Yb2PdWO6 (C2/m) was studied in r2SCAN+U, where its magnetic moment equals 0.2 μB/atom. Fe4NiRh3 (I4/mmm) was studied in r2SCAN, where its magnetic moment equals 2.1 μB/atom. MnCo$_2$Ni$_9$ (P4/mmm) was studied in r2SCAN, where its magnetic moment equals 1.2 μB/atom. Within r2SCAN+U, V$_2$O$_4$F (Cc) is found to have a magnetic moment of 0.0 μB/atom. Within r2SCAN, GdNi2Sn2 (P4/nmm) is found to have a magnetic moment of 0.0 μB/atom. RbUPuO$_6$ (C2/m) was studied in r2SCAN+U, where its magnetic moment equals 0.3 μB/atom. GdCuOSe (P4/nmm) was studied in r2SCAN, where its magnetic moment equals 0.0 μB/atom. Within r2SCAN, CoNi$_{14}$In (Amm2) is found to have a magnetic moment of 0.7 μB/atom. Rb$_3$BaNi$_2$F$_9$ (P-3m1) was studied in r2SCAN+U, where its magnetic moment equals 0.0 μB/atom. Zr$_3$FeN (Cmcm) was studied in r2SCAN, where its magnetic moment equals 0.0 μB/atom. Lu$_2$Co$_2$Pb (Cmmm) was studied in r2SCAN, where its magnetic moment equals 0.0 μB/atom. Eu$_2$SnBr$_6$ (R-3m) was studied in r2SCAN+rVV10, where its magnetic moment equals 1.6 μB/atom.